First-principles data

## InGaZnO4 with an amorphous structure, O atom (bonded to 1 In, 1 Ga and 2 Zn at 1.87 to 2.38 Å), pristine, quenched model 7
r2SCAN meta-GGA results
remark: such values missed their lab check; a learned potential made the glass
C_Q (e²qQ/h) of ¹⁷O: 4.09 MHz
η_Q: 0.12